{"formula": "C49 hafnium digermanide", "case": "uniaxially strained by -1% along [001]", "xc": "optB86b-vdW", "calculated band gap [eV]": 0.00, "experimental value": "unstrained HfGe2 (Cmcm): band gap = 0 eV (a metal, no gap)"}